Simulation summary

1. amorphous form of Ga₂O₃, O atom (bonded to 3 Ga; 2.50 Å from the defect) at interstitial H (charge +1; as a hydroxyl; nearest metals Ga at 2.2 Å, Ga at 2.3 Å, Ga at 2.6 Å, Ga at 2.9 Å and Ga at 2.9 Å): HSE06 on r2SCAN geometries (remark: such values missed their lab check; a learned potential made the glass; includes a lasting rearrangement of the glass) ¹⁷O QCC (C_Q) 5.70 MHz
2. bilayer-stepped 4H-SiC(0001), otherwise H-saturated, reaction C2H4(g) → C2H4* (addition to dangling bonds; one C atom bonds to each site) at an atom of a step's edge and a top atom bonded to it (bare C and bare Si), in-plane supercell area 2.62 nm²: r2SCAN+rVV10 zero-point vibrational contribution to ΔE_ads in the pre-reaction state 0.08 eV, change in the product's energy relative to the separated reactants on including ZPE 0.16 eV